Within MS2, Re$_{3}$B in #63 (remark: from a calculation that gave no moduli) is found to have a single-crystal elastic constant C11 of 634 GPa, a single-crystal elastic constant C12 of 291 GPa, a single-crystal elastic constant C13 of 280 GPa, a single-crystal elastic constant C33 of 603 GPa, a single-crystal elastic constant C44 of -43.4 GPa and a single-crystal elastic constant C66 of 251 GPa.
Within r2SCAN, Mg$_{7}$Si$_{4}$O$_{16}$H$_{2}$ in #5 (remark: in the model cell's axes, which needn't be the real crystal's) is found to have a single-crystal elastic constant C11 of 267 GPa, a single-crystal elastic constant C12 of 67.3 GPa, a single-crystal elastic constant C13 of 89.3 GPa, a single-crystal elastic constant C33 of 292 GPa, a single-crystal elastic constant C44 of 93.0 GPa and a single-crystal elastic constant C66 of 87.9 GPa.